Compound, Case, Functional, Remark, Result
gaseous RhCp(CO)(N2), -, ωB97M-V//PBE0-D3(BJ), -, electronic ground-state spin multiplicity 1
gaseous CBr2, -, ωB97M-V//PBE0-D3(BJ), -, electronic ground-state spin multiplicity 1
gaseous ScBr⁻, anion of: scandium monobromide, ωB97M-V//ωB97X-D3(BJ), -, ground state multiplicity M 2
gaseous Ni(EtCp)H⁻, anion of: (ethylcyclopentadienyl)hydridonickel, ωB97M-V//ωB97X-D3(BJ), -, ground state multiplicity M 2
gaseous Ru(acac)2(CO)2⁺, cation of: bis(acetylacetonato)dicarbonylruthenium, ωB97M-V//ωB97X-D3(BJ), -, ground state multiplicity M 2
gaseous B(OH2)⁻, "in loosely held pieces, anion of: aquaboron", ωB97M-V//ωB97X-D3(BJ), -, ground state multiplicity M 1
gaseous Sb(NMe2)2⁻, anion of: bis(dimethylamido)antimony, ωB97M-V//ωB97X-D3(BJ), -, ground state multiplicity M 1
gaseous Sb(SiH3), name: (silyl)antimony, ωB97M-V//ωB97X-D3(BJ), -, ground state multiplicity M 3
gaseous NiCl2(AsH3), -, ωB97M-V//PBE0-D3(BJ), -, electronic ground-state spin multiplicity 3
gaseous ZrMeCl2⁺, cation of: dichloro(methyl)zirconium, ωB97M-V//ωB97X-D3(BJ), -, ground state multiplicity M 1
gaseous WCl2(OH)⁻, anion of: dichloro(hydroxo)tungsten, ωB97M-V//ωB97X-D3(BJ), a ground state's spin is unsure, ground state multiplicity M 3
gaseous Ni(tmeda)Cl2, tmeda: tetramethylethylenediamine, ωB97M-V//ωB97X-D3(BJ), -, multiplicity of the most stable spin state 3
gaseous MoCp2Br⁻, anion of: bromobis(cyclopentadienyl)molybdenum, ωB97M-V//ωB97X-D3(BJ), -, ground state multiplicity M 1
gaseous SnH2(NH2)⁻, anion of: amidodihydridotin, ωB97M-V//ωB97X-D3(BJ), -, ground state multiplicity M 1
gaseous OsF4⁻, anion of: osmium tetrafluoride, ωB97M-V//ωB97X-D3(BJ), -, ground state multiplicity M 4
gaseous SiEt⁻, anion of: ethylsilicon, ωB97M-V//ωB97X-D3(BJ), -, ground state multiplicity M 3